Computed values

hydroxylated wurtzite ZnO(10-10), with 3.0 terminal OH, 3.0 bridging OH and 3.0 H2O per nm², reaction O-H* + MoO2Cl2 → O-MoO2Cl* + HCl (first ligand exchange), periodic cell with a 1.34 nm² cross section by rev-vdW-DF2//r2SCAN+rVV10 (remark: not checked against measurements; includes a rearrangement of the surface; other bonds change too) => adsorption energy before reaction (negative if bound) -1.05 eV
TaSi₂ [No. 180], rhenium diffusion via vacancies, occupying the Ta lattice site, associated with a missing Ta atom by PBEsol on r2SCAN geometries (remark: the same calculation in r2SCAN missed its lab check; an upper bound) => activation energy of diffusion at a fixed vacancy concentration 5.49 eV
free-standing Hf₀.₅Zr₀.₅O₂ slab (parent phase: tetragonal P42/nmc, orientation: (112), cation layers: 8), indices defined for lattice constants 3.6, 3.6, 5.2 Å, hafnium and zirconium occupying alternate planes, double-sided adsorption with 1 NH₃ per side in a 37 Å² cell by r2SCAN on r2SCAN+rVV10 geometries (remark: not checked against measurements) => energy of the crystal that it was cut from relative to the bulk monoclinic (P21/c) phase 114.1 meV per cation
initial complex formed between Ta(OH)₃F₂ and H₂O in the gas phase before protolytic cleavage to Ta(OH)₄F and HF, singlet state by ωB97X-D3(BJ) => entropy at 298 K and 1 bar relative to the separated reactants -130.9 J/(mol K), total Hirshfeld charge on the first reactant's atoms -0.22 e
reactant complex of the gas-phase abstraction Sc(Me-amd)3 + CH3 → Sc(CH3NC(CH2)NCH3)(Me-amd)2 + CH4, doublet; Me-amd: N,N'-dimethylacetamidinate by ωB97X-D3(BJ) => C-H distance (bond that the reaction breaks) 1.10 Å, C-H Mayer bond order (bond that the reaction breaks) 0.94, C-H distance (bond that the reaction forms) 3.23 Å, C-H Mayer bond order (bond that the reaction forms) 0.00
m-HfO₂, tungsten in an interstitial position (Wᵢ), ground-state configuration in each charge state by DD-r2SCAN (remark: the supercell may bias an open shell's anisotropy; not checked against measurements) => slope of the formation energy with tensile biaxial strain in the (001) plane (charge +1, Fermi level at the valence band top) -88 meV/%, slope of the formation energy with tensile strain under uniaxial stress along [100] (charge +1, Fermi level at the valence band top) -89 meV/%
wurtzite AlN [No. 186], calcium–silicon defect pair (Ca_{Al}–Si_{Al}), ground-state configuration in each charge state by DD-r2SCAN (remark: not checked against measurements) => lowest principal value of the elastic dipole (positive if it expands the crystal) (charge 0) 8.4 eV, middle principal value of the elastic dipole (positive if it expands the crystal) (charge 0) 12.2 eV, highest principal value of the elastic dipole (positive if it expands the crystal) (charge 0) 15.7 eV
O/Pd(111) with 5.1 O atoms nm⁻² adsorbed on the originally clean surface, lateral cell area of 0.79 nm² by rev-vdW-DF2//r2SCAN+rVV10 (remark: a rebuilt layer, which a real surface needn't reach; its electronic state is in doubt; r2SCAN+rVV10 missed its lab check on level shifts; r2SCAN+rVV10's magnetism here may be an artefact) => work function 5.95 eV, change in work function from the unmodified surface 0.45 eV
ZrSiO₄ [No. 141], phosphorus–vacancy defect pair (P_{Si}–V_{Si}), charge -3, Cs symmetry, local vibrational mode: the only one by RPBE at r2SCAN's lattice (remark: its lab check passed, but had no case like this; may lie within the host's longitudinal optical band) => harmonic wavenumber 1119 cm-1
Te_P-doped InAlP₂ (P-4m2) at 6.25% site fraction, 1.4×10²¹ Te/cm³, ordered alloy, neutral dopants in a periodic supercell, undoped r2SCAN lattice parameters, without SOC by DFT (r2SCAN) (remark: not checked against measurements) => calculated band gap of the undoped host 1.919 eV
α-Al₂O₃, gallium–lanthanum defect pair (Ga_{Al}–La_{Al}), ground-state configuration in each charge state by hybrid DFT (HSE06) (remark: not checked against measurements) => change in formation energy at a hydrostatic volume change of -1.5% (charge 0) 510 meV, change in formation energy at a hydrostatic volume change of +1.5% (charge 0) -497 meV, change in formation energy at -2% biaxial strain in the (001) plane (charge 0) 1438 meV, change in formation energy at +2% biaxial strain in the (001) plane (charge 0) -1337 meV, change in formation energy at -1% strain under uniaxial stress along [100] in the most favourable orientation (charge 0) 242 meV, change in formation energy at +1% strain under uniaxial stress along [100] in the most favourable orientation (charge 0) -245 meV
a regular Si-Si bond with added H and F near the interface of Si4O5N2 on Si(001), 1.0 Å into the Si from interface 1 by TASK (remark: one site in one model; one charge is only metastable; the same calculation in HSE06 missed its lab check) => transition level above valence band of Si (+2/0) -0.40 eV
α-cristobalite SiO₂(101) surface with 4.9 single silanol groups per nm², Si atom (in C8H23OSb2Si2; bonded to 3 C and Sb; one of 2 alike) of the adsorbed product of the step O-Sb(OEt)2* + Sb(SiMe3)3 → O-Sb(OEt)(Sb(SiMe3)2)* + SiMe3(OEt) (earlier: Sb(OEt)3 binds at O-H and loses OEt as EtOH), adsorbate coverage of 0.61 per nm² by r2SCAN ΔSCF on r2SCAN+rVV10 geometries (remark: its lab check passed, but had no case like this; the product may have lower forms; less sure, as electrons probably drifted into a level that the hole pulls down) => core-level Si 2p3/2 binding energy (from the vacuum level of the adsorbate-free surface, calibrated to one measured line) 105.71 eV, core-level Si 2p3/2 binding-energy shift (relative to the substrate's own line) -2.94 eV, final-state (screening) part of the Si 2p3/2 shift (relative to the substrate's own line) -1.14 eV
bixbyite In₂O₃ [No. 206], substitutional cobalt on the indium site (Co_{In}), In site surrounded by 6 O atoms averaging 2.18 Å away, m_tot(q = 0) = 4 μB, m_tot(q = -1) = 3 μB by hybrid DFT (HSE06) (remark: the carrier changes its orbital on the way; a real capture probably passes through an excited state; the host also self-traps holes; from an extrapolated curve; such barriers missed their lab check, and real ones can be far lower) => classical capture barrier from the configuration-coordinate curves (hole capture at charge -1) 0.39 eV
Ni3Al [Pm-3m], S trapped at a vacancy of Al, S next to 12 Ni, including the vacancy's formation, S taken from H2S with release of H2, removed Al referred to the pure element by PBEsol on rescaled r2SCAN geometries (remark: not checked against measurements; run without spin, though r2SCAN would give the crystal moments) => solution energy (without zero-point energy) 1.94 eV, solution energy (with zero-point energy from r2SCAN) 1.84 eV
the gas-phase dissociative ionization e⁻ + In(NH2)(NHtBu)2 → In(NHtBu)2 + NH2⁺ + 2 e⁻ by B2GP-PLYP-D3(BJ)//ωB97X-D3(BJ) (remark: not checked against measurements) => thermochemical threshold energy at 0 K 14.07 eV
the gas-phase reaction LaCp2(SH) → LaCp2 + SH by PBE0-D3(BJ) (remark: not checked against measurements) => reaction entropy at 298 K and 1 bar 147 J/(mol K)
short-circuited TiN(111)/wz-Al₀.₆₇Sc₀.₃₃N(0001)/TiN(111) heterostructure with each electrode terminated by its Ti plane, 8 cation planes thick, ordered alloy with zigzag chains of the rarer cation, rock-salt TiN strained to fit the film, abrupt single-domain model, with Ta in place of the metal of the electrode's first plane at its top interface, at the bottom electrode by r2SCAN+rVV10 (remark: this method missed its lab check; the electrode is strained by up to 5.6%; an electrode reconstructed; includes any change in the interface's bonding) => change in the electron barrier on polarization switching (pointing away from the electrode minus toward it) -1.05 eV, effective screening length -0.041 Å
6-atom Re cluster on the Rh(111) surface, most stable three-dimensional or standing geometry by DFT-PBEsol => shortest Re-Re distance within the cluster 2.40 Å, shortest distance to a surface Rh atom 2.42 Å, net Bader charge on the cluster 1.27 e, net Hirshfeld spin moment on the cluster 0.0 μB, adhesion energy against the free cluster frozen in this shape (positive if bound) 17.92 eV
B substituting for Si at the Σ5 (210)[001] symmetric tilt grain boundary in diamond-cubic Si, charge -1, one solute atom per 0.99 nm² by DFT (r2SCAN) (remark: not checked against measurements; no finite-size charge correction) => segregation energy from a substitutional site in bulk Si (negative if bound) (most stable site) -0.16 eV
amorphous HfO₂ on an amorphous In₃GaZn₂O₈ substrate, O atom (bonded to 2 Hf at 2.00 to 2.06 Å and 1 Zn at 2.01 Å; 1.0 Å from the defect's centre; 0.9 Å into the amorphous HfO2 from the interface) at an O vacancy (charge +2; 0.1 Å into the amorphous HfO2 from the interface) in a stack by PBEsol ΔSCF on HSE06 geometries (remark: atoms' shifts narrowly missed their lab check; one small model of the interface; includes a wider rearrangement of the stack; atoms move off their sites) => core-level O 1s binding-energy shift (relative to the same atom without the defect) 0.74 eV, initial-state part of the O 1s shift (relative to the same atom without the defect) 0.65 eV, final-state (screening) part of the O 1s shift (relative to the same atom without the defect) 0.09 eV
nitrided SiO2 on 4H-SiC(11-20), Si atom (bonded to 1 H at 1.78 Å and 4 C at 1.89 to 1.95 Å; bonded to the added H; 6.8 Å into the 4H-SiC from the interface) at interstitial H (charge -1; 6.8 Å into the 4H-SiC from the interface) in a stack by HSE06 ΔSCF (remark: atoms' shifts narrowly missed their lab check; one small model of the interface; the frozen core made Si's shifts 12% too large in test molecules) => core-level Si 2p binding-energy shift (relative to the same atom without the defect) -0.57 eV
monolayer MoS2, with one top S in 16 missing, reaction TiCl4 → TiCl3* + Cl* (dissociative adsorption), 1.40 nm² slab cell by HSE06-D3(BJ)//r2SCAN+rVV10 (remark: r2SCAN+rVV10 missed its lab check on barriers; a spin crossing wasn't calculated; the saddle may be that of another motion) => activation barrier (from the adsorbed state) 0.53 eV, transition-state energy (relative to the separated reactants) -0.26 eV, overall barrier (largest rise from any state to a later one) 0.53 eV
LuAlSi [No. 63], monocrystalline with (010) top facet, current flow along [100], zero surface specularity by r2SCAN + a Boltzmann size-effect model (remark: not checked against measurements; its bulk resistivity comes from a calculation that missed its lab check) => square-wire resistivity at 295 K (5 nm wide) 30.3 μΩ cm, square-wire resistivity at 295 K (10 nm wide) 20.5 μΩ cm, square-wire resistivity at 295 K (20 nm wide) 15.4 μΩ cm
amorphous GaZnO_x (Ga/Zn = 5/1), O atom (bonded to 3 Ga and 1 Zn; 3.95 Å from the defect) at an O vacancy with one H 2.9 Å away (charge -1; as H on metal; the missing O was bonded to 3 Ga; the metals nearest to the vacant site are Ga at 1.6 Å, Ga at 1.6 Å, Ga at 2.1 Å, Ga at 3.4 Å and Ga at 3.4 Å) by DFT (r2SCAN) (remark: such values missed their lab check; a learned potential made the glass; metals trap two of the electrons) => quadrupole coupling C_Q of ¹⁷O 3.57 MHz, field-gradient asymmetry η 0.40
GaN with dual cation substitution by Ca (8.33%) and Ti (8.33%) in the layered-hexagonal (h-BN-type) phase, layers held planar, +2% biaxial strain relative to the wurtzite phase's (0001) plane, one Ga₄₀Ca₄Ti₄N₄₈ SQS cell by DFT (LDA) (remark: the same calculation in HSE06 missed its lab check) => calculated band gap (counting any defect levels) 1.52 eV
Ni2Al3 [P-3m1], Si migration by the vacancy mechanism, on Ni's site, paired with a vacancy of Ni, rich limits set by the pure elements or spontaneous vacancies, ignoring other compounds by PBEsol on r2SCAN geometries (remark: the same calculation in r2SCAN missed its lab check; the whole cell distorts, so it may depend on the cell's size; an upper bound; diffusion in real samples may be far faster) => activation energy of diffusion with equilibrium vacancies (Ni-rich) 4.59 eV, activation energy of diffusion with equilibrium vacancies (Al-rich) 3.03 eV
wurtzite ZnS with 4.17% Ca on the cation sublattice, stress-free, Zn₄₆Ca₂S₄₈ SQS supercell, one configuration, monodomain by DFT-PBEsol (remark: not checked against measurements) => piezoelectric constant d33 3.6 pm/V, piezoelectric constant d31 -2.0 pm/V, piezoelectric constant d15 -4.5 pm/V, piezoelectric constant d33,f of a clamped film (along c) 2.13 pm/V
Co6 cluster adsorbed on clean RuAl(110), unreacted adsorbed state by DFT-PBEsol (remark: the same calculation in r2SCAN+rVV10 missed its lab check) => energy of the heaped or upright form less the flat-lying form 0.59 eV
amorphous-phase ZrF₄, reaction Zr* + 4 F* + 3 CH3OH(g) → Zr vacancy + ZrF(OCH3)3(g) + 3 HF(g) at a top Zr atom (originally bonded to 6 F), lateral cell area of 1.39 nm² by rev-vdW-DF2//r2SCAN+rVV10 (remark: r2SCAN+rVV10 missed its lab check on which materials etch; one site of one small amorphous model) => overall reaction energy per atom removed 3.65 eV
free-standing (100) slab of polar orthorhombic (Pca21) Hf₀.₅Zr₀.₅O₂ with 6 cation layers, polar direction c, Hf and Zr on alternate planes, 1×2 cell, adsorbate-free, 2 Nd on the Hf sublattice with 1 O vacancy per 51 Å² cell, dopants in the innermost layers by r2SCAN+rVV10 (remark: not checked against measurements; the doped film is only metastable) => solution energy (taking up hexagonal Nd2O3 and giving off monoclinic HfO2) 0.740 eV per Nd
Mo₃Si(110) surface reaction MoBr₄* → MoBr₃* + Br* (Si-terminated slab, 8.9 at./nm² of preadsorbed Si), simulation cell of 1.35 nm² in the surface plane by harmonic transition-state theory on RPBE//rev-vdW-DF2 (remark: the saddle has no imaginary mode on a rigid slab; may be too fast, as any rise to the separated fragments isn't counted) => log10 of the reaction probability per collision from the gas (300 °C) -0.1